Simulation summary

r²SCAN+rVV10 predicts that Na₂Sn(OH)₆ (sodium stannate trihydrate) [R3̄] has a me* in the ab plane of 0.44 m₀ and an electron mass parallel to the c-axis of 0.50 m₀.

r²SCAN gives the lanthanum nickel antimonide La₃Ni₄Sb₄ [Immm] an average volume of lanthanum atoms by Bader partitioning of 22.9 Å3, an average volume of nickel atoms by Bader partitioning of 17.0 Å3 and an average volume of antimony atoms by Bader partitioning of 27.4 Å3.

r²SCAN gives the magnesium copper silicide MgCuSi [P4/nmm] a C11 of 157 GPa, a C12 of 40.6 GPa, a C13 of 67.2 GPa, a C33 of 159 GPa, a C44 of 48.7 GPa and a C66 of 42.1 GPa.

r²SCAN gives intermetallic TaFe₄Ir [F4̄3m] a C11 of 306 GPa, a C12 of 158 GPa and a C44 of 109 GPa.